Computed values

| crystal | space group | functional | result |
|---|---|---|---|
| Zr4CuO2 | Cmcm | r²SCAN | interband ε2 at 0.5 eV 30; interband ε2 at 0.75 eV 41; interband ε2 at 1 eV 35; interband ε2 at 1.25 eV 28; interband ε2 at 1.5 eV 26; interband ε2 at 2 eV 21 |
| Sc4AsPS2 | P2/m | r²SCAN | interband ε2 at 3 eV 7.4; interband ε2 at 5 eV 7.5 |